α-cristobalite SiO2(101) with 4.9 single silanols per nm², band of the Mo-O stretch of OH bonded to Mo (mixed with the motion of the slab's own bonds; one mode per cell) at the reacting site after the step O-MoCl3(OH)* + H2O → O-MoCl2(OH)2* + HCl (earlier: MoCl5 binds at O-H and loses Cl as HCl, then H2O replaces the grafted group's Cl with OH, releasing HCl), 1.6 nm² cell
functional: DFT (PBEsol)
remark: the product may have lower forms
mean length of the stretching bonds: 1.875 Å